Calculations on neutral In on the Hf site in monoclinic In5Co2Zr2Hf2 (No. 10) (33-atom simulation cell, with respect to the elemental phases) with rev-vdW-DF2 (remark: doubtful: it includes the strain energy of another functional's geometry) yield an energy of formation of 1.42 eV.